{"compound": "Li4NCl", "space_group": "R-3m", "system": "+1% biaxial strain in the (0001) plane", "method": "GGA-PBEsol", "electron effective mass [m_e]": 0.43}
{"compound": "ZrAl2ZnN4", "space_group": "Pm, no. 6", "method": "GGA-PBEsol", "electron effective mass [m_e]": 0.35}
{"compound": "Na2Ca2SbBi", "space_group": "P4mm, no. 99", "method": "PBEsol+D3(BJ)", "electron effective mass [m_e]": 0.42}
{"compound": "ordered MgSiAs0.5P1.5", "space_group": "C2, no. 5", "method": "SCAN+rVV10", "electron effective mass [m_e]": 0.34}
{"compound": "ZnCd3S2Te2", "space_group": "Fmm2", "method": "mBJ", "electron effective mass [m_e]": 0.20}
{"compound": "ordered AlTeBr0.25Cl0.25I0.5", "space_group": "P1, no. 1", "method": "vdW-DF3-opt1", "electron effective mass [m_e]": 0.35}
{"compound": "AuRb2H5", "space_group": "I4mm, no. 107", "method": "PBEsol+SOC", "electron effective mass [m_e]": 1.06}
{"compound": "SnAg2MgSe3Te", "space_group": "Cm, no. 8", "method": "mTASK", "electron effective mass [m_e]": 0.20}
{"compound": "In2Pb2O5", "space_group": "P4/mmm, no. 123", "method": "SCAN+rVV10", "electron effective mass [m_e]": 0.33}
{"compound": "ordered K0.5Na0.5ZnSb", "space_group": "P-3m1, no. 164", "method": "HSE", "electron effective mass [m_e]": 0.10}
{"compound": "Zn2MgSSe2", "space_group": "Immm, no. 71", "method": "mTASK", "electron effective mass [m_e]": 0.29}
{"compound": "Hf3Si3N8", "space_group": "R-3m", "method": "r²SCAN", "electron effective mass [m_e]": 0.50}
{"compound": "MgPb2Br5Cl", "space_group": "Cm", "method": "GGA-PBEsol", "electron effective mass [m_e]": 0.50}
{"compound": "Al2B3N4P", "space_group": "Imm2, no. 44", "method": "LDA", "electron effective mass [m_e]": 0.51}
{"compound": "ordered Cd0.5Zn0.5Te0.25S0.75", "space_group": "Cm, no. 8", "method": "r²SCAN", "electron effective mass [m_e]": 0.15}
{"compound": "ordered Cs0.5Na0.5InO", "space_group": "Cm, no. 8", "method": "r2SCAN+D3(BJ)", "electron effective mass [m_e]": 0.47}